compound & method & calculated upper sheet's gap [eV] \\
\hline
BiOBr/GeBi$_{2}$Te$_{4}$ bilayer & HSE06 with r2SCAN's spin-orbit shift & 3.08 \\
arsenene/Bi$_{2}$Te$_{3}$ bilayer & HSE06 with r2SCAN's spin-orbit shift & 2.12 \\